| Crystal | Symmetry | Theory | Relative energy E_rel (reference: I-4m2 ordering) [meV atom⁻¹] |
|---|---|---|---|
| InGa2N3 | C222, #21 | GGA-PBEsol | 1.316 |